| crystal | space group | system | functional | remark | work function Φ [eV] |
|---|---|---|---|---|---|
| (1 0 0)-oriented PtTa₄ surface | I4/m, No. 87 | 3.5 Å thick film | hybrid DFT (HSE06) | - | 3.7 |
| MnP-type PdSi | Pnma | (110) surface, 8.7 Å film | DFT (PBEsol) | - | 4.6 |
| (1 0 1)-oriented AsBa₄P surface | P4/mmm, No. 123 | 4.4 Å thick film | r2SCAN+D3(BJ) | - | 2.1 |
| (1 0 0)-oriented NaO₃Os surface | Pnma, No. 62 | 10.7 Å thick film | vdW-DF-cx | - | 5.0 |
| InPd₂Ti₂ | - | (100)-oriented film, ≈11-Å-thick layer with the outermost Pd substituted by Cu, indices in the ordered crystal's lattice basis | DFT (PBEsol) | doubtful: the cells may be in different spin or electronic states, so their differences needn't come from the stated change | 3.9 |
| (1 0 1)-oriented As₂KRh₂ surface | I4/mmm, No. 139 | 11.4 Å thick film | r2SCAN+SOC | - | 4.2 |
| (1 0 0)-oriented In₂NiSc₂Sn₄ surface | Cmmm, No. 65 | 8.5 Å thick film | HISS | - | 4.3 |
| As₂SSc₃ | - | (10-10)-oriented film, roughly 10 Å in thickness, corresponding to a {211} face of the cubic parent | DFT (r2SCAN) | - | 3.9 |
| (11-20)-oriented C₂HfTi₂ surface | R-3m, No. 166 | 7.9 Å thick film | DFT (PBEsol) | - | 3.3 |
| (1 0 0)-oriented AgBaSi surface | Immm, No. 71 | 6.7 Å thick film | BLYP | - | 2.4 |
| (1 0 0)-oriented Ba₂CuO₃ surface | Immm, No. 71 | 3.8 Å thick film | DFT (r2SCAN) | doubtful | 1.4 |
| (0 0 1)-oriented AuZr surface | P4/nmm, No. 129 | 12.6 Å thick film | r2SCAN+SOC | - | 3.9 |